{"compound": "monoclinic indium gallium zinc oxide", "space_group": "P2/m", "system": "complex formed by antisite Ga on the Zn sublattice and a vacant Zn site, cation-ordered cell, M = 1 μB at charge +2, M = 0 μB at charge +1", "method": "HISS", "remark": "one charge is never the lowest (negative U); this method missed its lab check", "charge-state transition level (+/2+) referenced to the VBM [eV]": 1.58, "charge-state transition level (+/2+) under the CBM [eV]": 2.47}
{"compound": "quartz-type germanium(IV) oxide", "system": "complex formed by a Hf dopant on a Ge site and a N dopant on an O site, energetically preferred configuration in each charge state", "method": "hybrid DFT (HSE06)", "remark": "the pair may not be bound; not checked against measurements", "charge-state transition level (0/+) referenced to the VBM [eV]": 2.14, "linear pressure coefficient of ε(+1/0) − E_VBM [meV/GPa]": 55, "pressure coefficient of the depth of the (+1/0) charge transition level below the conduction band edge [meV/GPa]": 1}